Compound, Symmetry, System, Functional, Result
Ba3Ir2O9, "R-3c, no. 167", "temperature: 300, mass of: Ba, mass: 300.0", "Boltzmann equation in r2SCAN, with Ba's mass set to 300", "average frequency-normalised phonon broadening at 300 K from Boltzmann transport in r2SCAN with a modified mass for one element 2.05 %; relative coherence contribution to the lattice thermal conductivity at 300 K (BTE, r2SCAN, one element's mass changed) 10.96 %; four-phonon contribution to the total scattering rate of heat-carrying phonons at 300 K with one element's mass modified (BTE, r2SCAN) 14.2 %; phonon mean free path at 50% cumulative lattice thermal conductivity at 300 K (BTE, r2SCAN, one element's mass changed) 16.2 nm"
Gd3FeO6, "Cmc21, no. 36", "temperature: 300, mass of: Gd, mass: 89.0", "Boltzmann equation in r2SCAN, with Gd's mass set to 89", "average frequency-normalised phonon broadening at 300 K from Boltzmann transport in r2SCAN with a modified mass for one element 1.98 %; relative coherence contribution to the lattice thermal conductivity at 300 K (BTE, r2SCAN, one element's mass changed) 8.88 %; four-phonon contribution to the total scattering rate of heat-carrying phonons at 300 K with one element's mass modified (BTE, r2SCAN) 4.2 %; phonon mean free path at 50% cumulative lattice thermal conductivity at 300 K (BTE, r2SCAN, one element's mass changed) 50.7 nm"
LiYS2, "R-3m, no. 166", "temperature: 300, mass of: Y, mass: 150.4", "Boltzmann equation in r2SCAN, with Y's mass set to 150.4", average frequency-normalised phonon broadening at 300 K from Boltzmann transport in r2SCAN with a modified mass for one element 12.5 %
pyrochlore Mn2In2O7, -, "temperature: 300, mass of: In, mass: 175.0", "Boltzmann equation in r2SCAN, with In's mass set to 175", "average frequency-normalised phonon broadening at 300 K from Boltzmann transport in r2SCAN with a modified mass for one element 4.70 %; relative coherence contribution to the lattice thermal conductivity at 300 K (BTE, r2SCAN, one element's mass changed) 28.00 %; four-phonon contribution to the total scattering rate of heat-carrying phonons at 300 K with one element's mass modified (BTE, r2SCAN) 16.0 %; phonon mean free path at 50% cumulative lattice thermal conductivity at 300 K (BTE, r2SCAN, one element's mass changed) 12.1 nm"
CoPt3O6, "Cmmm, no. 65", "temperature: 300, mass of: O, mass: 64.0", "Boltzmann equation in r2SCAN, with O's mass set to 64", "average frequency-normalised phonon broadening at 300 K from Boltzmann transport in r2SCAN with a modified mass for one element 1.21 %; relative coherence contribution to the lattice thermal conductivity at 300 K (BTE, r2SCAN, one element's mass changed) 1.42 %; four-phonon contribution to the total scattering rate of heat-carrying phonons at 300 K with one element's mass modified (BTE, r2SCAN) 8.0 %; phonon mean free path at 50% cumulative lattice thermal conductivity at 300 K (BTE, r2SCAN, one element's mass changed) 51.7 nm"
LaGdO2, "R-3m, no. 166", "temperature: 300, grain: 50, mass of: O, mass: 40.0", "Boltzmann equation in r2SCAN, with O's mass set to 40", "average frequency-normalised phonon broadening at 300 K from Boltzmann transport in r2SCAN with a modified mass for one element 0.68 %; relative coherence contribution to the lattice thermal conductivity at 300 K (BTE, r2SCAN, one element's mass changed) 0.53 %; four-phonon contribution to the total scattering rate of heat-carrying phonons at 300 K with one element's mass modified (BTE, r2SCAN) 5.6 %; phonon mean free path at 50% cumulative lattice thermal conductivity at 300 K (BTE, r2SCAN, one element's mass changed) 41.7 nm"
pyrochlore Y2Mn2O7, -, "temperature: 300, grain: 20, mass of: Y, mass: 20.0", "Boltzmann equation in r2SCAN, with Y's mass set to 20", "average frequency-normalised phonon broadening at 300 K from Boltzmann transport in r2SCAN with a modified mass for one element 2.11 %; relative coherence contribution to the lattice thermal conductivity at 300 K (BTE, r2SCAN, one element's mass changed) 8.58 %; four-phonon contribution to the total scattering rate of heat-carrying phonons at 300 K with one element's mass modified (BTE, r2SCAN) 4.6 %; phonon mean free path at 50% cumulative lattice thermal conductivity at 300 K (BTE, r2SCAN, one element's mass changed) 45.2 nm"
Sc4GeTe4, C2/m, "temperature: 300, mass of: Sc, mass: 127.6", "Boltzmann equation in r2SCAN+rVV10, with Sc's mass set to 127.6", "average frequency-normalised phonon broadening at 300 K from Boltzmann transport in r2SCAN with a modified mass for one element 0.82 %; relative coherence contribution to the lattice thermal conductivity at 300 K (BTE, r2SCAN, one element's mass changed) 2.19 %; four-phonon contribution to the total scattering rate of heat-carrying phonons at 300 K with one element's mass modified (BTE, r2SCAN) 5.8 %; phonon mean free path at 50% cumulative lattice thermal conductivity at 300 K (BTE, r2SCAN, one element's mass changed) 43.1 nm"